Si(100)-(2×1):H with H–Si–Si–H dimers, surface Si atom (bonded to H and 2 Si, and to In of the adsorbate; 0.1 Å above the adsorbate-free surface's top heavy atom) beside reacted InCl3 (inserted into a surface Si-Si bond), at a coverage of 0.85/nm²
functional: PBEsol ΔSCF on r2SCAN+rVV10 geometries
remark: its lab check passed, but had no case like this; other products may be lower
core-level Si 2p3/2 binding energy (from the vacuum level of the adsorbate-free surface, calibrated to one measured line): 104.14 eV
core-level Si 2p3/2 binding-energy shift (relative to the substrate's own line): 0.15 eV

wurtzite-structure AlN containing 8.33 at.% calcium and 8.33 at.% silicon relative to total cations, single-domain (0001) epitaxial film, +2% biaxial strain, alloy modeled by one Al40Ca4Si4N48 SQS
functional: r2SCAN+rVV10
remark: not checked against measurements
elastic constant C11: 323 GPa
elastic constant C12: 108 GPa
elastic constant C13: 108 GPa
elastic constant C33: 285 GPa
elastic constant C44: 113 GPa

gaseous Rh(cyclo[C(CHCH3)CHCHCHCH])(chd), chd: 1,3-cyclohexadiene
functional: ωB97X-D3(BJ)
dipole moment: 0.45 D

gas-phase dissociation TaMeCl3 → TaMeCl2 + Cl
functional: PBE0-D3(BJ)//ωB97X-D3(BJ)
remark: not checked against measurements; a ground state's spin is unsure
bond dissociation energy at 0 K: 4.62 eV

disordered RuO2 layer on Ru(0001), with 3.8 OH per nm² (a model of ruthenium's native oxide), reaction pyridine → C5H5N* (in which its C bonds to the surface's O), in-plane cell area 1.57 nm², pressure of the gas 10 Pa
functional: transition-state theory on rev-vdW-DF2//r2SCAN+rVV10
remark: this method missed its lab check on sticking probabilities; a higher saddle may lie on the way; includes a rearrangement of the surface; its electronic state is in doubt; one patch of a glass that a learned potential made; with estimated vibrations
log10 of the rate constant of the reaction from the adsorbed state in s⁻¹ (250 °C): -5.4

single aluminum adatom on suspended monolayer PtSe2 (1T polytype) without defects
functional: rev-vdW-DF2 on r2SCAN+rVV10 geometries
remark: not checked against measurements; may not be converged
barrier to pass through the sheet from its deepest site: 2.14 eV

Sb-doped Si3Ge (P-4m2, 2.08% of Ge sites substituted, 2.5×10²⁰ cm⁻³), chemically ordered alloy, periodic neutral impurities, r2SCAN lattice of the undoped host, spin-orbit coupling neglected
functional: r2SCAN
remark: not checked against measurements
shift of the valence band edge on doping (aligned at the host's cores): -0.013 eV
spectral weight kept by the valence band edge: 99 %
share of the valence band edge on Sb: 0.7 %
shift of the conduction band edge on doping (aligned at the host's cores): -0.047 eV
spectral weight kept by the conduction band edge: 98 %
share of the conduction band edge on Sb: 2.6 %

MoOI4* → MoOI3* + I* on the Si-terminated Mo3Si(110) surface
functional: optB88-vdW//rev-vdW-DF2
remark: the same calculation in rev-vdW-DF2 missed its lab check
activation barrier from the adsorbed reactant: 0.11 eV
energy of the transition state relative to the gas-phase reactant: -4.14 eV

clean (001) face of TiSi2 in the C54 structure, surface Ti atom (bonded to H and 8 Si, and to C and Ga of the adsorbate; 0.1 Å above the adsorbate-free surface's top heavy atom) beside intact adsorbed GaEt3, at a coverage of 0.64/nm²
functional: PBEsol ΔSCF on r2SCAN+rVV10 geometries
remark: its lab check passed, but had no case like this; the thin slab distorts; the surface is metastable, as it has a lower form; its calibration, in a metal, may not carry over; at best metastable, as a reacted form is lower
core-level Ti 2p3/2 binding energy (from the Fermi level, calibrated to one measured line): 454.03 eV

wurtzite GaN (P63mc), Li on Ga's site, charge -1, spin 1/2, about C3v symmetry, nucleus: Ga with 4 N at 1.88 to 1.97 Å, 3.87 Å from the atom with the most spin, mean of 6 alike
functional: DD-PBE0 on HSE06 geometries
quadrupole coupling eQVzz/h of ⁶⁹Ga: -21.1 MHz
net spin on the atom (in its Voronoi cell): -0.001 electrons

a-InGaZnO (In:Ga:Zn = 3:1:2), O atom (neighbours Ga at 1.89 Å (which has 4 O), Ga at 1.90 Å (3 O), Zn at 2.05 Å (4 O), Zn at 2.37 Å (4 O); 2.36 Å from the defect) at an O vacancy (charge 0; the missing O was bonded to 1 In, 1 Ga and 2 Zn; nearest metals Ga at 1.7 Å, In at 1.9 Å, Zn at 2.4 Å, Zn at 2.9 Å and Zn at 2.9 Å)
functional: LAK ΔSCF on r2SCAN geometries
remark: not checked against measurements; a learned potential made the glass; includes a lasting rearrangement of the glass
core-level O 1s binding-energy shift (relative to its element's mean in the defect-free film): 0.58 eV

gas-phase dissociation Ge(O)Me⁻ → GeMe + O⁻
functional: ωB97M-V//ωB97X-D3(BJ)
remark: not checked against measurements
dissociation energy at 0 K: 5.15 eV

the reaction cyclo[C(C(C)(CH2))CCHC(CH2)CHCH]* → cyclo[C(C(C)(CH2))CCC(CH2)CHCH]* + H* on Ru(10-15)
functional: RPBE//rev-vdW-DF2
activation barrier from the adsorbed reactant: 0.51 eV

Re (hcp) bicrystal with a (22-43) symmetric tilt boundary, rotation axis [1-100]
functional: r2SCAN
remark: not checked against measurements; may depend on the cell's size
work of separation to the crystal's plain, relaxed faces: 5.83 J/m²

Pd_6 cluster on graphene, putative global minimum, unreacted with the surface
functional: rev-vdW-DF2
remark: the same calculation in r2SCAN+rVV10 missed its lab check
binding energy per atom against isolated adatoms (positive if bound): 0.98 eV
energy to detach one atom as an isolated adatom: 1.56 eV
energy per atom relative to the bulk metal: 1.73 eV
binding energy per atom against free atoms (positive if bound): 2.29 eV
energy to split into adsorbed clusters of 4 and 2 atoms: 2.36 eV
energy to split into adsorbed clusters of 3 and 3 atoms: 3.15 eV

clean W(110), C atom (in C3H7Si; bonded to 3 H and C) of reacted Si(nPr)Cl3 (split into C3H7Si (on W) and 3 × Cl (on W)), at a coverage of 0.88/nm²
functional: r2SCAN+rVV10
remark: other products may be lower
bond length C-H: 1.09 Å
bond length C-C: 1.52 Å
height above the adsorbate-free surface's top heavy atom: 4.1 Å

amorphous Si3N4 with 4.3 NH2 and 4.3 NH per nm², etch step (*N)3Si(NH2) + HCl(g) → (*N)3SiCl + NH3(g) (HCl replacing NH2), at the Si that starts bonded to N at 1.73, N at 1.73, N at 1.79 and N at 1.79 Å, whose 1.73 Å bond breaks, 1.16 nm² cell
functional: r2SCAN+rVV10
remark: one patch of a glass that a learned potential made; one site of one small amorphous model; the surface is metastable, as it has a lower form
highest occupied level of the slab (before the step, relative to vacuum): -4.52 eV
lowest unoccupied level of the slab (before the step, relative to vacuum): -0.78 eV

gas-phase dissociative ionization e⁻ + SiMe3(NCO) → SiMe3 + NCO⁺ + 2 e⁻
functional: PBE0-D3(BJ)//ωB97X-D3(BJ)
remark: not checked against measurements
thermochemical threshold energy at 0 K: 16.96 eV

amorphous InGaZnO4 of low density (5.53 g/cm³), O atom (bonded to 1 In, 1 Ga and 2 Zn; 3.31 Å from the defect) at an O vacancy holding two H (charge 0; as two H on metals; the missing O was bonded to 3 In and 1 Ga; nearest metals Ga at 1.9 Å, In at 2.3 Å, In at 2.4 Å, In at 2.8 Å and In at 3.6 Å)
functional: HSE06 on r2SCAN geometries
remark: such values missed their lab check; a learned potential made the glass; includes a lasting rearrangement of the glass
quadrupole coupling C_Q of ¹⁷O: 3.76 MHz

cyclo[CH(CH2CH3)CH2CH2CH2CH2]* → cyclo[C(CH2CH3)CH2CH2CH2CH2]* + H* on Ir(111)
functional: harmonic transition-state theory on RPBE//rev-vdW-DF2
remark: further bonds break past the saddle; the reactant is unbound in this method, so this means little
log10 of the forward rate constant in s⁻¹ (200 °C): 6.4
log10 of the forward rate constant in s⁻¹ (300 °C): 7.5
log10 of the forward rate constant in s⁻¹ (400 °C): 8.3

polar o-Hf0.25Zr0.75O2 with 3.12% of the cations replaced by Ca and 1.56% of the O sites left vacant as compensation, no applied stress, random alloy modelled by one Zr24Hf7CaO63 SQS, single-domain, axis convention: 1 the longest axis, 3 parallel to P on the fluorite-referenced branch
functional: LDA
remark: not checked against measurements
piezoelectric constant d33: -3.1 pm/V
piezoelectric constant d31: 0.2 pm/V
piezoelectric constant d32: -3.2 pm/V
piezoelectric constant d15: -1.3 pm/V
piezoelectric constant d24: 8.8 pm/V
piezoelectric constant d33,f of a clamped film (along c): -4.17 pm/V

bare TiN(100), Co atom (bonded to 4 C, and to N and Ti of the surface) of intact adsorbed CoCp(CO)2, coverage 0.86 per nm²
functional: PBEsol ΔSCF on r2SCAN+rVV10 geometries
remark: not checked against measurements; partly dissociated, with a bond stretched by over 18%; less sure for a transition metal in a compound
core-level Co 2p3/2 binding-energy shift (relative to Co bonded to 7 C in gaseous CoCp(CO)2, after adding the adsorbate-free surface's work function): -4.17 eV

dissociation of [VOF2(HF)(H2O)2]⁺ into [VOF3(H2O)2] and H⁺ in aqueous solution
functional: PBE0-D3(BJ)/SMD//B3LYP-D4 with no outer waters and a literature proton hydration energy
remark: the same calculation in ωB97M-V/SMD missed its lab check; the method's mean absolute error on like measurements is 4.1 log units
pKa at 25 °C: -17.8

an isolated pair of neutral Ne and Sc atoms, lowest electronic state found, relative to the separate atoms
functional: scalar-relativistic r2SCAN
remark: not checked against measurements
interaction energy (1.5 Å apart): 5.520 eV
interaction energy (1.6 Å apart): 3.498 eV
interaction energy (1.8 Å apart): 1.460 eV
interaction energy (2 Å apart): 0.702 eV
interaction energy (2.2 Å apart): 0.410 eV
interaction energy (2.4 Å apart): 0.250 eV